Calculated properties

Q: What does hybrid DFT (HSE06) give for LiHgBiF6 (space group P3)?
A: The theoretical band gap Eg is 4.7 eV.

Task: estimate the HSE03+SOC result for Sc4Se3STe2 (space group C2) (+2% biaxial strain in the (010) plane, other dimensions held).
Answer: theoretical band gap Eg 1.4 eV